{"formula": "SiBr2I adsorbed on Si-terminated hexagonal MoSi2(10-11)", "xc": "rev-vdW-DF2", "remark": "the surface itself rearranges; some starts fell apart, so it may be short-lived", "shortest Si-Si bond length at the adsorbate/surface interface [angstrom]": 2.36, "shortest interfacial I–Si bond, adsorbate I to surface Si [angstrom]": 2.89, "shortest interfacial I–Mo bond, adsorbate I to surface Mo [angstrom]": 2.91, "d(Br–Si) in the adsorbate [angstrom]": 2.25, "d(Si–I) in the adsorbate [angstrom]": 2.68}
{"formula": "fluorinated monoclinic HfO2(-111), with 18.3 F per nm²", "case": "surface Hf atom (bonded to 4 F and 4 O; 2.3 Å below the adsorbate-free surface's top heavy atom) beside intact adsorbed MeOH, coverage 0.76 per nm²", "xc": "HSE06 ΔSCF on r2SCAN+rVV10 geometries", "remark": "its lab check passed, but had no case like this; the surface is metastable, as it has a lower form; its calibration, in a metal, may not carry over; a bond of the surface opens; less sure for a transition metal in a compound", "Hf 4f7/2 XPS peak position on a binding-energy scale zeroed at the adsorbate-free surface's vacuum level and calibrated with one measured line [eV]": 25.00}
{"formula": "tetragonal (P42/nmc) HfO2 with Gd on 6.25% of the cation sites and compensating vacancies on 1.56% of the O sites", "case": "clamped to the polar phase's (111) plane at -3% biaxial strain, in its own lowest orientation, one quasi-random Hf30Gd2O63 cell", "xc": "r2SCAN+rVV10", "remark": "not checked against measurements; the tetragonal cell is distorted, and is tetragonal only on average", "pseudocubic short-axis length [angstrom]": 5.104, "intermediate-length cell edge in the pseudocubic setting [angstrom]": 5.127, "long-axis lattice parameter of the pseudocubic cell [angstrom]": 5.260}
{"formula": "the gas-phase reaction Hf(OMe)4 + NH3 → Hf(NH2)(OMe)3 + MeOH", "xc": "ωB97M(2)//PBE0-D3(BJ)", "remark": "not checked against measurements", "ΔH_rxn at 298 K [kJ mol⁻¹]": 73.3}
{"formula": "dissociation of an isolated CoO(OH)2 molecule into Co(OH)2 and O⁻ upon capture of a free electron", "xc": "B2GP-PLYP-D3(BJ)//ωB97X-D3(BJ)", "remark": "not checked against measurements", "0 K thermochemical limit for the reaction [eV]": 0.23}
{"formula": "splitting of the silicon model compound Si(OH)3-SiH3 at the Si-Si bond by HF in water", "case": "3 additional explicit water molecules, 1 M etchant, associative mechanism", "xc": "r2SCAN-D4/SMD//B3LYP-D4", "remark": "this method missed its lab check; the change with temperature is unreliable", "log10 of the Eyring rate constant per bond (s⁻¹) at 80 °C and 1 M etchant": 1.4}
{"formula": "ScAgSn", "sg": "#189", "case": "crystal structure from r2SCAN", "xc": "PBEsol", "v_F (Fermi-surface average) [×10⁵ m/s]": 3.40}
{"formula": "VN", "sg": "#187", "case": "hydrogen diffusing interstitially, fastest diffusion direction [001], 1 bar H2, dilute limit assumed, tunneling and compound formation neglected", "xc": "PBEsol + harmonic transition-state theory on rescaled r2SCAN geometries and vibrations", "remark": "not checked against measurements", "log10 P (permeability in atoms/m/s, T = 100 °C)": -2.2, "log10 P (permeability in atoms/m/s, T = 400 °C)": 7.6, "log10 P (permeability in atoms/m/s, T = 800 °C)": 12.2}
{"formula": "amorphous phase of InGaZnO4 (270 K/ps quench)", "case": "O atom (bonded to 1 In and 2 Ga; 2.72 Å from the defect) at interstitial H (charge -1; as H on metal; nearest metals Ga at 1.6 Å, Ga at 2.2 Å, In at 2.2 Å, Ga at 2.8 Å and Zn at 3.0 Å)", "xc": "r2SCAN", "remark": "not checked against measurements; a learned potential made the glass; usually not the lowest form at this charge; without the cell's charged background, about 0.2 eV higher per unit of positive charge; with the core hole its sign may differ", "ΔE_B(O 1s, initial state) with respect to the pristine-film O average [eV]": -0.16, "ΔE_B(O 1s, initial state) with respect to the same site in the defect-free cell [eV]": -0.22}
{"formula": "amorphous In-Ga-Zn-O (In:Ga:Zn = 5:1:6)", "case": "O atom (bonded to 1 In and 2 Zn; 2.84 Å from the defect) at an O vacancy holding one H (charge -1; as H on metal; the missing O was bonded to 1 In and 3 Zn; nearest metals Zn at 1.6 Å, Zn at 1.8 Å, In at 2.0 Å, Zn at 2.2 Å and Zn at 3.1 Å)", "xc": "r2SCAN", "remark": "not checked against measurements; a learned potential made the glass; it may ionize in a larger cell; metals trap two of the electrons, and in HSE06 such forms are almost never as stable as charge +1; without the cell's charged background, about 0.2 eV higher per unit of positive charge; with the core hole its sign may differ", "ΔE_B(O 1s, initial state) with respect to the pristine-film O average [eV]": -0.06, "ΔE_B(O 1s, initial state) with respect to the same site in the defect-free cell [eV]": -0.12}
{"formula": "amorphous Ga-Zn-O with Ga:Zn = 1:5", "case": "Zn atom (bonded to 4 O; 3.12 Å from the defect) at interstitial H (charge +1; as a hydroxyl; nearest metals Zn at 2.4 Å, Zn at 2.6 Å, Zn at 2.6 Å, Zn at 3.0 Å and Ga at 3.0 Å)", "xc": "HSE06 on r2SCAN geometries", "remark": "such values missed their lab check; a learned potential made the glass", "⁶⁷Zn C_Q [MHz]": 22.1}
{"formula": "hydrolytic Si–N scission by the acid H3O⁺(aq) in a Si(OH)3-NH2 cluster representing silicon nitride", "case": "2 additional explicit water molecules, 1 M etchant, associative mechanism", "xc": "LC-ωPBE-D3(BJ)/SMD//B3LYP-D4", "remark": "this method missed its lab check; ωB97M-V's Si-N barriers are far below those from measured etch rates", "ΔG‡ at 25 °C (maximum rise in G from the reactants or any prior minimum) [kJ mol⁻¹]": 36.6, "log10 of the Eyring rate constant per bond (s⁻¹) at 25 °C and 1 M etchant": 6.4}